DFT results

Q: What does rMS-RPBEl give for Sc4S3 (Cmmm)?
A: The density of states N(E) averaged over approximately EF ± 0.2 eV is 0.478 states/eV per atom.

Task: estimate the PBEsol+D3(BJ) result for AgIn (R-3m).
Answer: density of states N(E) averaged over approximately EF ± 0.2 eV 0.371 states/eV per atom and Fermi velocity averaged over the Fermi surface 11.47 10⁵ m/s

Q: What does WC give for CoPtCuAl3 (Pmm2)?
A: The density of states N(E) averaged over approximately EF ± 0.2 eV is 0.879 states/eV per atom, the degree of spin polarisation around EF is -60.04 % and the maximum local spin moment is 1.330 Bohr magnetons.

Q: What does DFT-r2SCAN give for Fe6ZnGe (iron zinc germanide) (P4/mmm)?
A: The density of states N(E) averaged over approximately EF ± 0.2 eV is 0.417 states/eV per atom, the degree of spin polarisation around EF is -43.45 % and the maximum local spin moment is 2.654 Bohr magnetons.

Q: What does MVS give for In2B2NAs3 (Amm2) (P = 3 GPa) (remark: doubtful)?
A: The density of states N(E) averaged over approximately EF ± 0.2 eV is 0.368 states/eV per atom.

Task: estimate the DFT-PBEsol result for Co2Ni2Cu3 intermetallic (Imm2) (P = 4 GPa).
Answer: density of states N(E) averaged over approximately EF ± 0.2 eV 1.048 states/eV per atom, degree of spin polarisation around EF -66.39 % and maximum local spin moment 1.643 Bohr magnetons

Q: What does DFT-r2SCAN give for Pd2B (palladium boride) (Pnnm) (uniaxially strained by -2.4% along [010], zero transverse strain)?
A: The density of states N(E) averaged over approximately EF ± 0.2 eV is 0.257 states/eV per atom, the E_strain is 5.904 meV atom⁻¹ and the stress along the uniaxial loading direction (positive for tension) is -6.204 GPa.

Task: estimate the DFT (LDA) result for Ni7Si (nickel silicide) (Fm-3m) (+2.4% strain applied along the [111] axis).
Answer: density of states N(E) averaged over approximately EF ± 0.2 eV 1.417 states/eV per atom, degree of spin polarisation around EF -49.99 % and maximum local spin moment 0.454 Bohr magnetons

Task: estimate the DFT-PBEsol result for ZrTa4Mo intermetallic (Amm2) (biaxial ε∥ = +3%, (010) plane).
Answer: density of states N(E) averaged over approximately EF ± 0.2 eV 1.231 states/eV per atom, E_strain 18.43 meV atom⁻¹ and mean in-plane stress (negative in compression) 5.188 GPa

Q: What does DFT-PBEsol give for CuBeSe2 (I-42d)?
A: The density of states N(E) averaged over approximately EF ± 0.2 eV is 0.661 states/eV per atom.

Task: estimate the DFT-r2SCAN result for Fe3Pt2Co3 intermetallic (P-4m2).
Answer: density of states N(E) averaged over approximately EF ± 0.2 eV 0.658 states/eV per atom, degree of spin polarisation around EF -61.52 % and maximum local spin moment 3.151 Bohr magnetons

Task: estimate the DFT (LDA) result for Sn2NbSSe5 (P3m1) (P = 3 GPa).
Answer: density of states N(E) averaged over approximately EF ± 0.2 eV 0.271 states/eV per atom

Q: What does DFT-r2SCAN give for Rh4Fe (R-3m) (at 12 GPa)?
A: The density of states N(E) averaged over approximately EF ± 0.2 eV is 1.149 states/eV per atom, the degree of spin polarisation around EF is -13.05 % and the maximum local spin moment is 3.029 Bohr magnetons.

Task: estimate the SCAN result for Co2GaGe (Fm-3m) (+0.75% uniaxial strain along [111]).
Answer: density of states N(E) averaged over approximately EF ± 0.2 eV 0.325 states/eV per atom, Fermi velocity averaged over the Fermi surface 6.218 10⁵ m/s, degree of spin polarisation around EF 21.10 %, maximum local spin moment 0.826 Bohr magnetons, E_strain 0.093 meV atom⁻¹ and stress along the uniaxial loading direction (positive for tension) 0.883 GPa

Q: What does DFT (LDA) give for Pt2Al3 intermetallic (P-3m1) (uniaxially strained by +2.4% along [0001], zero transverse strain)?
A: The density of states N(E) averaged over approximately EF ± 0.2 eV is 0.169 states/eV per atom, the E_strain is 8.459 meV atom⁻¹ and the stress along the uniaxial loading direction (positive for tension) is 6.975 GPa.

Task: estimate the DFT-PBEsol result for AgCu2Al4 intermetallic (R-3m).
Answer: density of states N(E) averaged over approximately EF ± 0.2 eV 0.290 states/eV per atom

Task: estimate the DFT-PBEsol result for TiNi2Si6 (titanium nickel silicide) (P-3m1).
Answer: density of states N(E) averaged over approximately EF ± 0.2 eV 0.402 states/eV per atom

Task: estimate the TASK result for V2Cu3Ni3 (Pmmm).
Answer: density of states N(E) averaged over approximately EF ± 0.2 eV 1.038 states/eV per atom, degree of spin polarisation around EF 90.86 % and maximum local spin moment 2.167 Bohr magnetons

Q: What does r²SCAN+rVV10 give for MnFe3Ga4 intermetallic (P4/mmm) (at the lattice parameters of MnFe3Al4) (remark: doubtful: the cells may be in different spin or electronic states, so their differences needn't come from the stated change)?
A: The density of states N(E) averaged over approximately EF ± 0.2 eV is 0.828 states/eV per atom, the degree of spin polarisation around EF is -57.77 %, the maximum local spin moment is 3.170 Bohr magnetons and the orbital moment of the most magnetic element is 0.019 Bohr magnetons.

Q: What does SOGGA11 give for CrAl3 intermetallic (I4/mmm) (+2% strain applied along the [001] axis) (remark: not the ground state)?
A: The density of states N(E) averaged over approximately EF ± 0.2 eV is 0.564 states/eV per atom, the degree of spin polarisation around EF is 25.66 % and the maximum local spin moment is 1.845 Bohr magnetons.

Task: estimate the DFT (LDA) result for TiMoAlC (titanium molybdenum aluminum carbide) (P-3m1).
Answer: density of states N(E) averaged over approximately EF ± 0.2 eV 0.297 states/eV per atom

Q: What does mBEEF give for Sc4As2SbSe (P2/m)?
A: The density of states N(E) averaged over approximately EF ± 0.2 eV is 0.284 states/eV per atom.

Q: What does DFT-r2SCAN give for Rh2Pt2Cu3 intermetallic (C2/m)?
A: The density of states N(E) averaged over approximately EF ± 0.2 eV is 0.992 states/eV per atom.

Q: What does MS0 give for TaTi3C2Al2 (Pmm2)?
A: The density of states N(E) averaged over approximately EF ± 0.2 eV is 0.676 states/eV per atom.